Simulation summary

## dangling bond of Ge3≡Ge• type near the Ge(001)/HfO2 interface, 0.7 Å into the Ge from interface 2, the lower (001) face of Ge against HfO2, total charge 0, reaction: Ge-H + H′2 → Ge-H′ + HH′
HISS results
remark: one path at one site in one model; an end point may not be fully relaxed; the path dips below its start; not checked against measurements
reaction energy, ΔE: 0.00 eV

## 4H-SiC (P63mc, no. 186), F-Sc pair (FC–ScSi), 4H polytype, charge +1, spin 1/2, on the hexagonal site of C and the quasi-cubic site of Si, about Cs symmetry, nucleus: C with 4 Si at 1.87 to 1.89 Å, 4.57 Å from the atom with the most spin
DD-PBE0 on HSE06 geometries results
isotropic ¹³C hyperfine coupling constant: 14.5 MHz
dipolar ¹³C hyperfine coupling constant T (A∥ = a_iso + 2T): 1.91 MHz
site spin magnetisation (Voronoi-cell integration): 0.019 electrons

## coherently strained Al0.25Ga0.75N on GaN(0001), Al atom (bonded to 3 N at 1.85 to 1.86 Å; 2.0 Å from the defect's centre; 3.5 Å into the Al0.25Ga0.75N from the interface at the N face (000-1) of GaN) at an N vacancy (charge +1; 4.1 Å into the Al0.25Ga0.75N from the interface at the N face (000-1) of GaN) in a stack
HSE06 ΔSCF results
remark: atoms' shifts narrowly missed their lab check; one small model of the interface; the alloy is an ordered stand-in; the frozen core made Al's shifts 12% off in test molecules
E_B(Al 2p) − ⟨E_B⟩(Al 2p inside defect-free Al0.25Ga0.75N): 0.80 eV

## HCHO* decomposition to HCO* + H* over Rh(111) in the presence of coadsorbed ethylcyclopentadienyl (EtCp) at 1.9 nm⁻², surface cell area 1.57 nm²
harmonic transition-state theory on r2SCAN+rVV10//rev-vdW-DF2 results
remark: the same calculation in rev-vdW-DF2 missed its lab check on clean surfaces' barriers; any barrier to entering the layer is left out; the slab's lower magnetic state isn't used
log10 of the reactive uptake coefficient at 300 °C, excluding site blocking by the layer: 0.0

## CHOH* dissociation into CH* and OH* on Ir(100)
optB88-vdW//rev-vdW-DF2 results
remark: not checked against measurements
ΔE_r (each adsorbed species calculated separately): -0.79 eV

## CuAl2 (I4/mcm, no. 140), Mn_Cu-O_i pair, θ structure, 96-site cell, d = 3.12 Å, 2 host atoms neighbouring both, O with 4 Al neighbours
PBEsol on rescaled r2SCAN geometries results
remark: not checked against measurements; the functionals find different magnetic states
pair binding energy (positive when binding is favorable): -0.074 eV

## CH3CH(CH3)OH adsorbed on Ru(0001) precovered with 3.1 Me-amd per nm², 1.59 nm² cell, Me-amd: N,N'-dimethylacetamidinate
optB88-vdW//rev-vdW-DF2 results
remark: the same calculation in rev-vdW-DF2 missed its lab check on clean surfaces
E_ad (negative = bound): -0.53 eV

## wurtzite Zn0.67Mg0.33O with 4.17% Li on the cation sublattice compensated by V_O on 2.08% of O sites, stress-free, single Zn30Mg16Li2O47 special quasirandom structure, collective polarization reversal through the hexagonal-BN-like intermediate
r2SCAN+rVV10 results
remark: this method missed its lab check; real films switch at far lower fields
intrinsic switching field from the maximum slope of the energy path, forward: 9.9 MV/cm
intrinsic coercive field from the maximum slope of the switching path, backward: 9.2 MV/cm